Calculated properties

Q: What does r2SCAN give for alpha-NiS (P63/mmc) (+1.2% biaxial strain in the (0001) plane)?
A: The lowest zone-center optical phonon frequency (negative if imaginary) is 90.99 cm-1.

Task: estimate the SevenNet-l3i5 (machine-learned potential) result for Bi$_2$AlFeO$_6$ (No. 146).
Answer: lowest zone-center optical phonon frequency (negative if imaginary) 81.84 cm-1

In the lab, unstrained GaSe (phase not stated) shows an electronic permittivity of 7 (single crystal, optical dielectric constant) and a refractive index of 3 (at 514 nm).
Q: What does r2SCAN+D3(BJ)-ATM give for 4H-GaSe (ε$_{biax}$ = -1.2% in the (0001) plane)?
A: The lowest zone-center optical phonon frequency (negative if imaginary) is 11.67 cm-1, the mean high-frequency relative permittivity is 6.705 and the static refractive index n(0) averaged over directions is 2.590.

Task: estimate the SevenNet-0 (machine-learned potential) result for MnBi$_2$SnO$_6$ (No. 8).
Answer: lowest zone-center optical phonon frequency (negative if imaginary) -62.28 cm-1